At the r²SCAN+rVV10 level, I2InNa (#166) shows a net magnetic moment μ of 0.00 Bohr magnetons per atom.

According to r²SCAN, RhO2 (Pa-3) has a net magnetic moment μ of 0.26 Bohr magnetons per atom.